{"compound": "Tl2ZrCl4IBr", "space_group": "Cm", "method": "GGA-PBEsol", "mean clamped-ion dielectric constant": 4.555, "orientationally averaged refractive index in the long-wavelength limit": 2.134}